BuPO3H2 adsorbed on W(110), with half a layer of O in threefold hollows (2×1), intact molecule, surface coverage 0.59 nm^-2; rev-vdW-DF2; d_min(O_ads-W_surf): 2.18 Å